Simulation summary

Calculations on Ag₃Ba₂Sn (Fmmm) with r2SCAN meta-GGA yield a ħω_p of 2.34 eV, a r.m.s. Fermi speed of 3.55 ×10⁵ m/s, a product of resistivity and mean free path of 38.0 ×10⁻¹⁶ Ω m², a smallest principal plasma frequency of 1.11 eV, a highest plasma frequency ωp in any direction of 3.07 eV and a product of resistivity and electron mean free path along the most favourable axis of 23.6 ×10⁻¹⁶ Ω m².

Calculations on SrNiRh (Imma) with r2SCAN meta-GGA yield a ħω_p of 3.06 eV, a r.m.s. Fermi speed of 3.28 ×10⁵ m/s, a product of resistivity and mean free path of 19.2 ×10⁻¹⁶ Ω m², a smallest principal plasma frequency of 2.36 eV, a highest plasma frequency ωp in any direction of 3.91 eV and a product of resistivity and electron mean free path along the most favourable axis of 13.7 ×10⁻¹⁶ Ω m².

With r2SCAN meta-GGA, we obtain for AsBaGaRh₂ (I4mm) a ħω_p of 3.08 eV, a r.m.s. Fermi speed of 5.54 ×10⁵ m/s, a product of resistivity and mean free path of 30.2 ×10⁻¹⁶ Ω m², a smallest principal plasma frequency of 2.63 eV, a highest plasma frequency ωp in any direction of 3.81 eV and a product of resistivity and electron mean free path along the most favourable axis of 24.2 ×10⁻¹⁶ Ω m².

With r2SCAN meta-GGA, we obtain for SiTaV (P-62m) a ħω_p of 1.73 eV, a r.m.s. Fermi speed of 2.63 ×10⁵ m/s, a product of resistivity and mean free path of 47.1 ×10⁻¹⁶ Ω m², a smallest principal plasma frequency of 1.57 eV, a highest plasma frequency ωp in any direction of 2.01 eV and a product of resistivity and electron mean free path along the most favourable axis of 37.5 ×10⁻¹⁶ Ω m².

With r2SCAN meta-GGA, we obtain for In₃MgNa₄ (P-4m2) a ħω_p of 3.90 eV, a r.m.s. Fermi speed of 7.60 ×10⁵ m/s, a product of resistivity and mean free path of 25.9 ×10⁻¹⁶ Ω m², a smallest principal plasma frequency of 3.74 eV, a highest plasma frequency ωp in any direction of 3.98 eV and a product of resistivity and electron mean free path along the most favourable axis of 25.3 ×10⁻¹⁶ Ω m².

With r2SCAN meta-GGA, we obtain for Cu₂Pt₉Zn (P4/mmm) a ħω_p of 5.45 eV, a r.m.s. Fermi speed of 4.72 ×10⁵ m/s, a product of resistivity and mean free path of 8.72 ×10⁻¹⁶ Ω m², a smallest principal plasma frequency of 5.19 eV, a highest plasma frequency ωp in any direction of 5.57 eV and a product of resistivity and electron mean free path along the most favourable axis of 8.30 ×10⁻¹⁶ Ω m².

With r2SCAN meta-GGA, we obtain for NiRh3As2 (Ibam) a ħω_p of 3.31 eV, a r.m.s. Fermi speed of 3.67 ×10⁵ m/s, a product of resistivity and mean free path of 16.9 ×10⁻¹⁶ Ω m², a smallest principal plasma frequency of 3.19 eV, a highest plasma frequency ωp in any direction of 3.51 eV and a product of resistivity and electron mean free path along the most favourable axis of 15.8 ×10⁻¹⁶ Ω m².

Calculations on Al₃CoSi₂Y₃ (P-62m) with r2SCAN meta-GGA yield a ħω_p of 2.77 eV, a r.m.s. Fermi speed of 4.59 ×10⁵ m/s, a product of resistivity and mean free path of 30.5 ×10⁻¹⁶ Ω m², a smallest principal plasma frequency of 2.56 eV, a highest plasma frequency ωp in any direction of 3.16 eV and a product of resistivity and electron mean free path along the most favourable axis of 22.3 ×10⁻¹⁶ Ω m².

With r2SCAN meta-GGA, we obtain for As₂Ti (Pnnm) a ħω_p of 1.70 eV, a r.m.s. Fermi speed of 3.40 ×10⁵ m/s, a product of resistivity and mean free path of 62.7 ×10⁻¹⁶ Ω m², a smallest principal plasma frequency of 1.19 eV, a highest plasma frequency ωp in any direction of 2.14 eV and a product of resistivity and electron mean free path along the most favourable axis of 43.3 ×10⁻¹⁶ Ω m².

Calculations on CCo₆NZn₂ (P4/mmm) with r2SCAN meta-GGA yield a ħω_p of 3.28 eV, a r.m.s. Fermi speed of 2.89 ×10⁵ m/s, a product of resistivity and mean free path of 15.0 ×10⁻¹⁶ Ω m², a smallest principal plasma frequency of 3.11 eV, a highest plasma frequency ωp in any direction of 3.36 eV and a product of resistivity and electron mean free path along the most favourable axis of 14.3 ×10⁻¹⁶ Ω m².

With r2SCAN meta-GGA, we obtain for Ru₄Sc₃Ta (I4/mmm) a ħω_p of 5.76 eV, a r.m.s. Fermi speed of 7.01 ×10⁵ m/s, a product of resistivity and mean free path of 11.1 ×10⁻¹⁶ Ω m², a smallest principal plasma frequency of 5.57 eV, a highest plasma frequency ωp in any direction of 5.86 eV and a product of resistivity and electron mean free path along the most favourable axis of 10.6 ×10⁻¹⁶ Ω m².

Calculations on BBr₂C₂La₃ (Pnma) with r2SCAN meta-GGA yield a ħω_p of 1.61 eV, a r.m.s. Fermi speed of 3.78 ×10⁵ m/s, a product of resistivity and mean free path of 75.1 ×10⁻¹⁶ Ω m², a smallest principal plasma frequency of 0.42 eV, a highest plasma frequency ωp in any direction of 2.13 eV and a product of resistivity and electron mean free path along the most favourable axis of 42.7 ×10⁻¹⁶ Ω m².

With r2SCAN+rVV10, we obtain for La₃Sb₅Ti (P6₃/mcm) a ħω_p of 3.10 eV, a r.m.s. Fermi speed of 5.37 ×10⁵ m/s, a product of resistivity and mean free path of 33.2 ×10⁻¹⁶ Ω m², a smallest principal plasma frequency of 1.99 eV, a highest plasma frequency ωp in any direction of 4.57 eV and a product of resistivity and electron mean free path along the most favourable axis of 18.4 ×10⁻¹⁶ Ω m².

With r2SCAN meta-GGA, we obtain for FeRh5Ga6 (Immm) a ħω_p of 3.27 eV, a r.m.s. Fermi speed of 5.06 ×10⁵ m/s, a product of resistivity and mean free path of 25.1 ×10⁻¹⁶ Ω m², a smallest principal plasma frequency of 3.03 eV, a highest plasma frequency ωp in any direction of 3.55 eV and a product of resistivity and electron mean free path along the most favourable axis of 21.9 ×10⁻¹⁶ Ω m².

Calculations on Ca₃Pd₈Sb (R3m) with r2SCAN meta-GGA yield a ħω_p of 2.86 eV, a r.m.s. Fermi speed of 3.20 ×10⁵ m/s, a product of resistivity and mean free path of 20.4 ×10⁻¹⁶ Ω m², a smallest principal plasma frequency of 2.43 eV, a highest plasma frequency ωp in any direction of 3.05 eV and a product of resistivity and electron mean free path along the most favourable axis of 17.8 ×10⁻¹⁶ Ω m².

With r2SCAN meta-GGA, we obtain for AsY₂Zn (Amm2) a ħω_p of 2.63 eV, a r.m.s. Fermi speed of 3.71 ×10⁵ m/s, a product of resistivity and mean free path of 27.8 ×10⁻¹⁶ Ω m², a smallest principal plasma frequency of 1.57 eV, a highest plasma frequency ωp in any direction of 3.80 eV and a product of resistivity and electron mean free path along the most favourable axis of 13.6 ×10⁻¹⁶ Ω m².

Calculations on Ba₃In₃Zn₂ (Cmcm) with r2SCAN meta-GGA yield a ħω_p of 2.49 eV, a r.m.s. Fermi speed of 3.81 ×10⁵ m/s, a product of resistivity and mean free path of 33.4 ×10⁻¹⁶ Ω m², a smallest principal plasma frequency of 1.91 eV, a highest plasma frequency ωp in any direction of 3.29 eV and a product of resistivity and electron mean free path along the most favourable axis of 20.2 ×10⁻¹⁶ Ω m².

Calculations on LaNi₃Pd₂ (P6/mmm) with r2SCAN meta-GGA yield a ħω_p of 4.05 eV, a r.m.s. Fermi speed of 3.64 ×10⁵ m/s, a product of resistivity and mean free path of 13.3 ×10⁻¹⁶ Ω m², a smallest principal plasma frequency of 3.86 eV, a highest plasma frequency ωp in any direction of 4.41 eV and a product of resistivity and electron mean free path along the most favourable axis of 11.2 ×10⁻¹⁶ Ω m².

With r2SCAN meta-GGA, we obtain for Ga₃NiRh₂Zr₃ (P-62m) a ħω_p of 3.26 eV, a r.m.s. Fermi speed of 3.72 ×10⁵ m/s, a product of resistivity and mean free path of 18.8 ×10⁻¹⁶ Ω m², a smallest principal plasma frequency of 1.72 eV, a highest plasma frequency ωp in any direction of 5.10 eV and a product of resistivity and electron mean free path along the most favourable axis of 8.13 ×10⁻¹⁶ Ω m².

Calculations on AmBa₄O₅ (I4) with r2SCAN meta-GGA yield a ħω_p of 0.49 eV, a r.m.s. Fermi speed of 1.20 ×10⁵ m/s, a product of resistivity and mean free path of 351 ×10⁻¹⁶ Ω m², a smallest principal plasma frequency of 0.32 eV, a highest plasma frequency ωp in any direction of 0.56 eV and a product of resistivity and electron mean free path along the most favourable axis of 277 ×10⁻¹⁶ Ω m².

Calculations on C₂SbTeTi₄ (P-6m2) with r2SCAN meta-GGA yield a ħω_p of 3.90 eV, a r.m.s. Fermi speed of 4.20 ×10⁵ m/s, a product of resistivity and mean free path of 14.5 ×10⁻¹⁶ Ω m², a smallest principal plasma frequency of 3.10 eV, a highest plasma frequency ωp in any direction of 4.25 eV and a product of resistivity and electron mean free path along the most favourable axis of 11.8 ×10⁻¹⁶ Ω m².

With r2SCAN meta-GGA, we obtain for CrCuGa₂ (P4/mmm) a ħω_p of 4.25 eV, a r.m.s. Fermi speed of 5.37 ×10⁵ m/s, a product of resistivity and mean free path of 15.8 ×10⁻¹⁶ Ω m², a smallest principal plasma frequency of 4.06 eV, a highest plasma frequency ωp in any direction of 4.34 eV and a product of resistivity and electron mean free path along the most favourable axis of 15.2 ×10⁻¹⁶ Ω m².

Calculations on SrIr4B4 (P42/n) with r2SCAN meta-GGA yield a ħω_p of 2.88 eV, a r.m.s. Fermi speed of 2.76 ×10⁵ m/s, a product of resistivity and mean free path of 19.4 ×10⁻¹⁶ Ω m², a smallest principal plasma frequency of 1.67 eV, a highest plasma frequency ωp in any direction of 4.39 eV and a product of resistivity and electron mean free path along the most favourable axis of 9.77 ×10⁻¹⁶ Ω m².

With r2SCAN meta-GGA, we obtain for Ni₃RhSi₄Zr₂ (P-4m2) a ħω_p of 2.99 eV, a r.m.s. Fermi speed of 4.32 ×10⁵ m/s, a product of resistivity and mean free path of 25.7 ×10⁻¹⁶ Ω m², a smallest principal plasma frequency of 2.54 eV, a highest plasma frequency ωp in any direction of 3.19 eV and a product of resistivity and electron mean free path along the most favourable axis of 22.9 ×10⁻¹⁶ Ω m².